formula, space group, system, method, remark, total spin magnetic moment of the cell [Bohr magnetons], maximum local spin moment [Bohr magnetons]
pyrochlore Gd2Ti2O7, -, "Hf_Ti defect, site fraction 1/8", PBEsol, -, 56, 6.838
RaSr2S3, "P-3m1, trigonal", "V_Ra^{×} defect, 24 atoms per supercell", LDA, "doubtful: the moment doesn't fit the electron count, so bands are partly filled on this k-mesh", 1.564, 0.161